DFT results

r2SCAN gives a (1 0 1) slab of Au3Pd4Ti4 [I4/mmm] (9.9 Å film) an E_vac − E_F of 3.9 eV. PBEsol+SOC predicts that a (0 1 0) slab of PtNp [Cmcm] (5.1 Å film) has an E_vac − E_F of 3.2 eV.